At the PBEsol on HSE06 geometries level, the $\mathrm{Lu_{Hf}}$-$\mathrm{Vac_{O}}$ complex in monoclinic hafnium oxide in P2$_{1}$/c (charge 0, spin 1/2, on the O site with 3 Hf at a mean 2.08 Å, about C1 symmetry, nucleus: O with 2 Hf at 2.02 to 2.04 Å and 1 Lu at 2.21 Å, 3.67 Å from the atom with the most spin) shows a ¹⁷O A$_{iso}$ of -8.08 MHz, a ¹⁷O anisotropic hfi parameter (A∥ − a)/2 of -1.94 MHz, a nuclear quadrupole coupling constant of ¹⁷O of 1.03 MHz and a Voronoi spin population of the atom of 0.032 electrons. According to PBEsol on HSE06 geometries, the $\mathrm{Ga_{Al}}$-$\mathrm{H_{i}}$ complex in theta-alumina in C2/m (charge 0, spin 1/2, on the Al site with 4 O at a mean 1.77 Å, about C1 symmetry, nucleus: O with 2 Al at 1.75 to 1.82 Å and 1 Ga at 1.83 Å, 2.52 Å from the atom with the most spin) (remark: this charge is never the stable one) has a ¹⁷O A$_{iso}$ of -42.8 MHz, a ¹⁷O anisotropic hfi parameter (A∥ − a)/2 of -8.30 MHz, a nuclear quadrupole coupling constant of ¹⁷O of 4.41 MHz and a Voronoi spin population of the atom of 0.051 electrons. According to DD-PBE0 on HSE06 geometries, Sc on Zr's site in monoclinic ZrO2 in P21/c (charge 0, spin 1/2, about C1 symmetry, nucleus: O with 3 Zr at 2.05 to 2.21 Å, 2.7 Å from the atom with the most spin) (remark: a lower, rearranged state exists) has a ¹⁷O A$_{iso}$ of -10.5 MHz, a ¹⁷O anisotropic hfi parameter (A∥ − a)/2 of -10.7 MHz, a nuclear quadrupole coupling constant of ¹⁷O of -1.50 MHz and a Voronoi spin population of the atom of 0.062 electrons. According to HSE06, the $\mathrm{Y_{Zr}}$-$\mathrm{H_{i}}$ complex in HZO in Pc (polar orthorhombic phase, Hf and Zr in alternate (001) planes, charge -1, spin 1/2, about C1 symmetry, nucleus: O with 2 Hf at 2.13 to 2.28 Å and 2 Zr at 2.14 to 2.21 Å, 2.21 Å from the atom with the most spin) (remark: this charge is never the stable one) has a ¹⁷O A$_{iso}$ of -10.9 MHz, a ¹⁷O anisotropic hfi parameter (A∥ − a)/2 of -6.16 MHz, a Voronoi spin population of the atom of 0.053 electrons, a PAW-sphere s spin population of the atom of 0.001 electrons and a p contribution to the site's PAW-sphere spin magnetisation of 0.021 electrons.